Simulation summary

## Ag1 Au3 Rb3 in Cmcm, #63, wavelength: 1064, thickness: 10
DFT (r2SCAN) results
yellowness (b*): 1
C*ab: 6
planar-surface αs: 55 %
T_vis (daylight, 10 nm thick film): 63 %
width of the photon-energy interval showing hyperbolic behaviour: 0.20 eV
difference in reflectivity between polarization directions at a wavelength of 1064 nm: 57 points

## Ac4 C1 I1 Ir1 Se1 in P3m1, #156, wavelength: 633, thickness: 10
DFT (r2SCAN) results
yellowness (b*): 0.0
C*ab: 2
planar-surface αs: 65 %
T_vis (daylight, 10 nm thick film): 49 %
width of the photon-energy interval showing hyperbolic behaviour: 0.00 eV
difference in reflectivity between polarization directions at a wavelength of 633 nm: 1 points

## Al2 Cu2 La1 O10 Sr3 in P21, #4, wavelength: 555, thickness: 200
DFT (r2SCAN) results
yellowness (b*): -1
C*ab: 3
planar-surface αs: 81 %
T_vis (daylight, 200 nm thick film): 11 %
width of the photon-energy interval showing hyperbolic behaviour: 0.30 eV
difference in reflectivity between polarization directions at a wavelength of 555 nm: 2 points

## Sc6ZrTe9 in P-31m, wavelength: 633, thickness: 10
DFT (r2SCAN) results
yellowness (b*): -8
C*ab: 9
planar-surface αs: 64 %
T_vis (daylight, 10 nm thick film): 53 %
width of the photon-energy interval showing hyperbolic behaviour: 0.00 eV
difference in reflectivity between polarization directions at a wavelength of 633 nm: 7 points

## KNaAu4 in F-43m, wavelength: 633, thickness: 10
DFT (r2SCAN) results
yellowness (b*): 7
C*ab: 23
planar-surface αs: 34 %
T_vis (daylight, 10 nm thick film): 57 %
width of the photon-energy interval showing hyperbolic behaviour: 0.00 eV
difference in reflectivity between polarization directions at a wavelength of 633 nm: 0 points

## Ca4 Ir1 Zr1 in P4/nmm, #129, wavelength: 633, thickness: 10
DFT (PBEsol) results
yellowness (b*): 15
C*ab: 15
planar-surface αs: 44 %
T_vis (daylight, 10 nm thick film): 56 %
width of the photon-energy interval showing hyperbolic behaviour: 0.00 eV
difference in reflectivity between polarization directions at a wavelength of 633 nm: 7 points

## La3 Sr1 Te4 in Pm-3m, #221, wavelength: 555, thickness: 200
DFT (PBEsol) results
yellowness (b*): -14
C*ab: 15
planar-surface αs: 61 %
T_vis (daylight, 200 nm thick film): 7 %
width of the photon-energy interval showing hyperbolic behaviour: 0.00 eV
difference in reflectivity between polarization directions at a wavelength of 555 nm: 0 points

## NaCl-type lanthanum monotelluride, wavelength: 633, thickness: 10
DFT (PBEsol) results
yellowness (b*): 2
C*ab: 13
planar-surface αs: 54 %
T_vis (daylight, 10 nm thick film): 68 %
width of the photon-energy interval showing hyperbolic behaviour: 0.00 eV
difference in reflectivity between polarization directions at a wavelength of 633 nm: 0 points